First-principles data

r²SCAN+rVV10 predicts that Co(0001) with Ge in a quarter of its top layer (remark: the added element's arrangement is assumed) has an electron work function of 4.5 eV.
ωB97M-V/C-PCM//B3LYP-D4 predicts that the aqueous cleavage of the Si-N bond of Si(NH2)3-NH2 (a cluster model of silicon nitride) by water (helped by H2SO4) (3 further explicit waters, etchant at 1 mol/L, its parts already together, associative path) (remark: this method missed its lab check) has a Gibbs free energy of association of the separated reactants into the reactant complex at 25 °C of -39.8 kJ/mol, a ΔG‡(TS1) vs. separated reactants (Si–O formation, 25 °C) of -34.4 kJ/mol, a ΔG(INT1, adduct) at 25 °C relative to separated reactants of -64.8 kJ/mol, a G_rel of intermediate 2 (adduct, 25 °C, reference: reactants at infinite separation) of -100.4 kJ/mol, a Gibbs free energy change at 25 °C from the separated reactants to the third transition state (2 H transfers) of -82.4 kJ/mol and an Int3 adduct free energy vs. free reactants (25 °C) of -111.1 kJ/mol.
ωB97M-V/C-PCM//B3LYP-D4 predicts that the aqueous-phase hydrolysis of the Si-O linkage by water in the Si(OSiH3)2(OH)-OSiH3 cluster representing SiO2 (in neat water with 3 additional explicit waters, associative route) (remark: this method missed its lab check; in ωB97M-V/SMD it lies below a neighboring minimum, so is no barrier from that side) has a free energy of the hydrogen-transfer transition state TS2 with respect to the isolated reactants at 25 °C of 83.7 kJ/mol and a Gibbs free energy of TS3 (H transfer) relative to the separated reactants at 25 °C of 76.7 kJ/mol.
HSE06-D3//r²SCAN+rVV10 predicts that HCl precursor or reactant on a fluorinated hexagonal wurtzite ZnO(10-10) surface with 11.9 fluorine atoms per nm² (associative (non-dissociative) adsorption at 0.75 nm⁻²) (remark: not checked against measurements; the surface is metastable, as it has a lower form; at best metastable, as a reacted form is lower in r2SCAN+rVV10) has an Ead (negative values indicate attraction to the surface) of -0.35 eV.
ωB97M-V//ωB97X-D3(BJ) predicts that the reaction CHCl2Br⁺(g) → CCl2Br(g) + H⁺(g) (remark: not checked against measurements) has a 0 K dissociation energy of 6.89 eV.
RPBE gives a 6-atom W cluster on bare TiN(100) (unreacted with the surface) (remark: the same calculation in r2SCAN+rVV10 missed its lab check; a larger cell may hold a lower, longer shape) an energy of the heaped or upright form less the flat-lying form of -0.39 eV.
r²SCAN+rVV10 gives acetic acid on clean Cu(100) (associative (non-dissociative) adsorption at 0.99 nm⁻²) a closest bonding distance of adsorbate O to surface Cu of 2.06 Å, a largest Δr(C–O) upon adsorption of -0.037 Å, a largest Δr(O–H) upon adsorption of 0.025 Å and a maximum adsorption-induced C–C bond length change of -0.006 Å.
DFT-HSE06 gives Pb on Mg's site in MgO [Fm-3m] (in its lowest form at each charge) (remark: not checked against measurements) a charge-state transition level (+/2+) referenced to the VBM of 2.97 eV, a dε(+2/+1)/dP, referenced to the VBM of 17 meV/GPa and a pressure coefficient of EC − ε(+2/+1) of 48 meV/GPa.
transition-state theory on HSE06-D3(BJ)//r²SCAN+rVV10 gives the reaction O-H* + MoO2Cl2 → O-MoO2Cl* + HCl at a full inhibitor layer of trimethoxy(propyl)silane (bound by Si(nPr)(OMe)3 + H* → SiC5H13O2* + CH4O; 2.3 per nm²), less one molecule per cell, on hydroxylated m-ZrO2(-111), bridging OH coverage 4.5 nm⁻² (1.33 nm² surface unit cell, gas-phase pressure of 10 Pa) (remark: not checked against measurements; with estimated vibrations) an Arrhenius-form activation energy for release of the gaseous product from the surface at 400 °C of 0.42 eV and a log10 of the first-order rate constant for desorption of the gaseous product in s⁻¹ at 400 °C of 12.1.
r²SCAN+rVV10 + harmonic transition-state theory on rescaled r²SCAN geometries and vibrations predicts that interstitial oxygen diffusion in tetragonal Al2Cu [I4/mcm, #140] (H2O/H2 atmosphere with 1 bar of each gas, along the fastest direction [001], extrapolated from the dilute regime assuming no compound forms) (remark: not checked against measurements; beyond the dilute limit, so only a formal value) has a log10 permeability in atoms/(m·s) at 100 °C of 26.0, a log10 permeability in atoms/(m·s) at 400 °C of 23.5 and a log10 permeability in atoms/(m·s) at 800 °C of 22.5.
LAK on r²SCAN geometries gives a Ga atom (bonded to 4 O; 3.21 Å from the defect) at interstitial H (charge -1; as H on metal; nearest metals Ga at 1.6 Å, Zn at 2.1 Å, Ga at 2.7 Å, Ga at 3.1 Å and Ga at 3.2 Å) in amorphous In-Ga-Zn oxide (In:Ga:Zn = 1:2:1) (remark: such values missed their lab check; a learned potential made the glass; usually not the lowest form at this charge; includes a lasting rearrangement of the glass) a nuclear quadrupole coupling constant C_Q of ⁷¹Ga of -8.1 MHz.
transition-state theory on r²SCAN+rVV10 gives the reaction SiMe3(NMe2) → SiMe3* + NMe2* (SiMe3(NMe2) = (dimethylamino)trimethylsilane) on clean Ru(10-10) surface (0.92 nm² surface unit cell, gas-phase pressure of 10 Pa) (remark: this method missed its lab check on sticking probabilities; r2SCAN+rVV10's magnetism here may be an artefact; the product can fall back, so it assumes a further step that takes 1 s; with estimated vibrations) a log₁₀ of the net reaction rate per surface site (s⁻¹) at 150 °C, side reactions ignored of 0.1, a log₁₀ of the net reaction rate per surface site (s⁻¹) at 250 °C, side reactions ignored of 2.3, a log₁₀ of the net reaction rate per surface site (s⁻¹) at 350 °C, side reactions ignored of 1.9 and a log₁₀ of the net reaction rate per surface site (s⁻¹) at 450 °C, side reactions ignored of -0.1.